Computed values

When a sheet of Bi2InSbTe6 is calculated with HSE03, the calculated smallest direct gap is 1.132 eV. When Cu2InGaO4 (space group P2/m) is calculated with DFT-PBEsol, the modulus of rigidity (Hill average) is 47.18 GPa and the isotropic Young's modulus in the Voigt–Reuss–Hill (VRH) scheme is 128.0 GPa. We ran PET-MAD-S 1.6 (machine-learned potential) on Ag5CuSn2 (space group Pmm2, #25) (+1.2% uniaxial strain parallel to [100]) and found that its V/N is 18.1 Å^3/atom. We ran DFT-PBEsol on Na4HgTl3 (space group P-4m2, #115) and found that its lowest ω_opt(Γ) (< 0 if imaginary) is 29.21 cm-1. We ran PET-OMat-S (machine-learned potential) on Ru5CoSi2Ge (space group Amm2) and found that its lowest ω_opt(Γ) (< 0 if imaginary) is 89.72 cm-1. We ran SevenNet-l3i5 (machine-learned potential) on EuPd2PAs (space group P4mm, #99) and found that its lowest ω_opt(Γ) (< 0 if imaginary) is 76.84 cm-1. We ran PET-MAD-S 1.6 (machine-learned potential) on SrAl2ZrO6 (space group R32, #155) (at p = 3 GPa) and found that its V/N is 10.1 Å^3/atom. When MgTaNbO6 (space group P42nm) is calculated with MACE-MPA-0+D3(BJ) (machine-learned potential), the E_f is -2.94 eV atom⁻¹. We ran DFT-PBE on Cd3ZnS3Se (space group P3m1) and found that its V/N is 25.5 Å^3/atom. We ran HSE06@PBE on Sn2InTaO6 (space group P4/mmm, #123) (same cell size and shape as Pb2InTaO6) and found that its calculated band-gap energy is 2.74 eV. When Au2Ga2Se3Te (space group P3m1, #156) is calculated with PBE+D3(BJ), the E_f is -0.06 eV atom⁻¹. When cubic rubidium tantalate is calculated with DFT-PBE, the E_f is -2.58 eV atom⁻¹.